| compound | space group | system | theory | theoretical width of the largest electronic gap close to EF [eV] | theoretical energy gap between occupied and unoccupied states [eV] | net magnetic moment of the simulation cell (spin only) [μ_B] | largest single-site spin moment (m_max) [μ_B] |
|---|---|---|---|---|---|---|---|
| BaMnS2O8 | R-3 | Cu_i (q = 0), supercell of 36 atoms | HSE06 hybrid DFT | 2.934 | 1.605 | 14 | 4.460 |